Computed values

| Formula | Space group | Case | observed | Method | Remark | Result |
|---|---|---|---|---|---|---|
| Al2O3: the α-Al2O3(0001) surface with 2 F, 2 O and 2 H added, structure de1062 | - | - | - | PBEsol | - | ΔE vs. initial structure -5.21 eV |
| Sr2Sm8S9F10 | I-4m2, #119 | - | - | r2SCAN | 4f moments left out | magnetic moment 0.00 μB per atom |
| CdTe with 50% ZnTe, doped with 10^17.25 cm⁻³ Li, grown at 620 °C with anion share 1 | - | - | - | r²SCAN | - | log₁₀ of the valence-band hole concentration in cm⁻³ 18.27; acceptor ionization energy 0.0472 eV; log10 of the compensating charge concentration in cm⁻³ 12.73; dopant supersaturation -0.831 eV |
| NaY2Ru | Fm-3m, #225 | (100) surface | - | r²SCAN+rVV10 | - | work function Φ 2.85 eV |
| UGeTe | P21/m | - | - | r2SCAN | - | formation energy per atom -0.73 eV/atom |
| Ba4Pd11Cd2H2 | C2/m, #12 | - | - | r2SCAN | - | magnetic moment 0.00 μB per atom |
| NiBe3 | Pm-3m | - | - | PBE | - | mean atomic volume 8.5 Å³/atom |
| Sn-doped GaAs (10^17 cm⁻³) grown at 800 °C with an anion share of 0.5 | - | - | - | r²SCAN | - | log₁₀ of the valence-band hole concentration in cm⁻³ 7.258; acceptor ionization energy 0.0916 eV; dopant supersaturation -0.446 eV |
| ordered Mg0.75Zn0.25O | I4/mmm, #139 | - | - | HSE06 | - | calculated band gap 4.40 eV |
| Y2RhSi3 | P6/mmm, #191 | - | - | r2SCAN | - | magnetic moment 0.00 μB per atom |
| UPt | Cmcm, #63 | - | UPt (phase not stated): band gap 0 eV (a metal, no gap) | r2SCAN | - | calculated band gap 0.00 eV |
| Hf2ON2 | Iba2, #45 | substitutional scandium on the hafnium site | - | r2SCAN | - | HR factor of the defect 8.2 |